Computed values

ScLa₃O [Pm3̄m, #221] by PBEsol → density of states within about 0.4 eV of the Fermi level 0.985 states/eV per atom
Zn₆SSe₂Te₃ [Cm, #8] by r2SCAN → calculated widest gap near the Fermi level 0.934 eV, calculated gap between filled and empty levels 0.934 eV
W₄Nb [C2/m, #12], (100)-oriented surface, film thickness 6.5 Å by r2SCAN → mean distance to the nearest neighbour 2.648 Å, distance between the film's outermost nuclei 4.928 Å, shortest distance between two atoms 2.624 Å
ordered Ta₁.₇₅Nb₀.₂₅N [P3m1, #156], point defect O_N (site 4 of 4), 1 of 16 replaced by r2SCAN → substitution energy -0.24 eV
barium manganese tungstate [I4/mmm, #139] by HSE06 (remark: not the ground state; doubtful) → calculated widest gap near the Fermi level 1.904 eV
InSc₅Y₂N₈ [P4/mmm, #123], point defect V_N⁰ (next to 1 In, 4 Sc and 1 Y), 32-atom simulation cell, with respect to the elemental phases by r2SCAN → formation energy 3.26 eV
Cd₂MgCl₆ [C2/m, #12], 2D form, 3 layers thick by HSEsol → calculated band gap 5.19 eV
BaScB2O6 [R-3], neutral Ba vacancy, 40-atom cell, from the pure elements by SevenNet-0 (machine-learned potential) → formation energy 9.60 eV
InTi₂N MAX phase, point defect Mg_Ti, 1 of 16 replaced by r²SCAN+rVV10 → substitution energy 1.48 eV
SnZrS₂Se₂ [P3̄m1, #164], point defect Sb_Sn, 1 of 4 replaced by LDA → substitution energy 1.01 eV
beta-MoB2 [R-3m], Na substituting for Mo, 1 in 8 by MACE-MPA-0 (machine-learned potential) → substitution energy 3.59 eV
InRbP [C2/m, #12] by HSE06 → calculated smallest direct gap 1.590 eV, hole mass (harmonic mean over directions) 0.495 m_e
FeMgCs₂C₆N₆ [Fm3̄m, #225], point defect V_N⁰, 32-atom supercell by WC → net spin moment of the cell 1 μB, largest spin moment on one atom 0.764 μB
MnMo₂Ti [F4̄3m, #216], point defect Ni_Mn, 1 of 8 replaced by PBEsol → density of states within about 0.4 eV of the Fermi level 0.718 states/eV per atom
TiWHf₂O₈ [Imm2, #44], (100)-oriented surface, film thickness 10.0 Å by PBEsol → surface energy 1.15 J/m²
Al₂Fe₅ [R3̄m, #166], (101̄1)-oriented surface, film thickness 10.2 Å by LDA (remark: doubtful: it includes the strain energy of another functional's geometry) → surface energy 3.17 J/m²
tellurium tetraiodide [P1̄, #2], point defect V_I⁰ (site 4 of 4), 30-atom host supercell, I-rich regime by r²SCAN+D3(BJ) (remark: doubtful: it includes the strain energy of another functional's geometry) → formation energy 1.45 eV
GaAl5As6 [C222], B substituting for Al (site 1 of 3), 1 in 10 by GW (G0W0@HSE06) → calculated widest gap near the Fermi level 1.873 eV, calculated gap between filled and empty levels 1.873 eV
Rb₂TeO₂F₄ [I4/m, #87], point defect V_Rb⁰, 36-atom supercell by r2SCAN → mean outward shift of the defect site's first shell of neighbours 0.132 Å, largest shift of a host atom 0.202 Å
Cr₂CoSe₄ [C2/m, #12], (110)-oriented surface, film thickness 10.2 Å by HISS → largest spin moment on one atom 3.275 μB
SnAg₂CaS₄ [I4̄2m, #121], point defect S_Sn⁰, 32-atom supercell by r²SCAN+D3(BJ) → calculated widest gap near the Fermi level 0.849 eV, calculated gap between filled and empty levels 0.849 eV
GeGaF₅ [C2/c, #15] by AM05 (remark: doubtful: it includes the strain energy of another functional's geometry) → formation energy -2.48 eV per atom
InAl3P2Sb2 [P3m1], (11-20) surface, 4.2 Å film by HISS+SOC → calculated band gap 2.53 eV
HfZrMoN3 [P-6m2], Ti substituting for Zr (site 1 of 2), 1 in 8 by r2SCAN → substitution energy 0.06 eV